Task: estimate the r²SCAN result for PbSeSnTe (No. 25) (ε_biax = -1.2% in the (001) plane).
Answer: longest Pb–X distance (X = first-shell neighbor) 3.282 Å and ε⊥ (normal to the (001) plane) 0.933 %

Q: What does rVV10 give for C6N6O3 (P21)?
A: The electron effective mass is 2.50 m₀.

Q: What does HISS give for Cu7Pd2Sn3 (No. 44) (in the unit cell of Ni2Cu7Sn3)?
A: The calculated electronic band gap is 0.00 eV.

Q: What does r²SCAN give for Co4Ga5Rh (No. 123) (-0.5% [001] uniaxial strain)?
A: The magnetic moment is 0.18 μB/atom.

Q: What does r²SCAN give for Au2CuSn (No. 123)?
A: The atomic volume is 17.4 Å³/atom.

Task: estimate the PET-OMAD-S (machine-learned potential) result for S3Sc4Se (No. 65).
Answer: G_VRH 52.89 GPa, Young's modulus (Voigt–Reuss–Hill average) 134.0 GPa, Poisson's ratio νH in the Hill approximation 0.267, isotropic aggregate VP 6.317 km s⁻¹, transverse acoustic velocity vT in polycrystalline form 3.563 km s⁻¹ and Debye temperature derived from elastic moduli 452.9 K

Task: estimate the r2SCAN+D3(BJ) result for ClISc (No. 1) (chemically ordered, Cm) (remark: doubtful: it includes the strain energy of another functional's geometry).
Answer: configurational energy (C2/m ordering taken as zero) 3.125 meV per atom

Q: What does HSE06 give for Au4Li4Ge (I4/mmm)?
A: The ΔHf is -0.35 eV atom⁻¹.

Q: What does EAM (force field) give for CoCu3Pt2 (No. 47) ((001)-plane biaxial strain: +1.5%, cell clamped out of plane)?
A: The E_strain is 6.018 meV per atom and the average in-plane stress (tensile positive) is 5.046 GPa.

Q: What does PBEsol give for AlB4N5 (No. 82) (+3% [001] uniaxial strain, lateral dimensions fixed)?
A: The electron effective mass is 0.41 m₀.

Task: estimate the HSE06 result for Rb2LiInH6 (Fm-3m).
Answer: atomic volume 14.5 Å³/atom

Q: What does r²SCAN give for Heusler Co2MnSi (No. 225) (ε_biax = -1.2% in the (001) plane)?
A: The mean density of states in a window of roughly ±0.2 eV centred on EF is 0.275 states/eV per atom, the Fermi velocity averaged over the Fermi surface is 5.743 10⁵ m/s, the spin polarization P close to the Fermi level is 99.36 %, the maximum spin magnetic moment on a single atom is 3.135 μB, the E_strain is 3.598 meV per atom and the average in-plane stress (tensile positive) is -4.408 GPa.
As measured, unstrained Co2MnSi (Heusler, Fm-3m) has an ordered moment of 3.57 μB (for Mn).

Task: estimate the optPBE-vdW result for Al2LaPd2 (No. 129) (ε_biax = +1% in the (001) plane).
Answer: atomic volume 20.3 Å³/atom

Task: estimate the LDA result for Al5AsGaP5 (No. 156) (remark: doubtful: it includes the strain energy of another functional's geometry).
Answer: ΔHf -0.54 eV atom⁻¹

Task: estimate the LDA result for IrPt5 (No. 12) (at 16 GPa).
Answer: calculated electronic band gap 0.00 eV

Task: estimate the r²SCAN result for Ru6Si5Ti (No. 65) (+0.5% [010] uniaxial strain).
Answer: mean density of states in a window of roughly ±0.4 eV centred on EF 0.166 states/eV per atom, E_strain 0.293 meV per atom and uniaxial stress (tension positive) 1.487 GPa